Computed values

r²SCAN+rVV10 gives a shorted capacitor of tetragonal (P4mm) BaTiO3 (001) between Pt(001) electrodes (25 cation planes thick, ending in BaO, fcc Pt strained to fit the film, abrupt single-domain model, planes counted from the interface that the polarization points away from) (remark: not checked against measurements) an out-of-plane polar cation–anion displacement in cation layer 19 of 0.14 Å, an out-of-plane polar cation–anion displacement in cation layer 20 of 0.15 Å, an out-of-plane polar cation–anion displacement in cation layer 21 of 0.14 Å, an out-of-plane polar cation–anion displacement in cation layer 22 of 0.15 Å, an out-of-plane polar cation–anion displacement in cation layer 23 of 0.15 Å and an out-of-plane polar cation–anion displacement in cation layer 24 of 0.14 Å.